Calculated properties

compound	space group	theory	atomic volume [Å³ per atom]
tetragonal Ni5CoFe4	P4/mmm, #123	PET-OMat-S (machine-learned potential)	11.1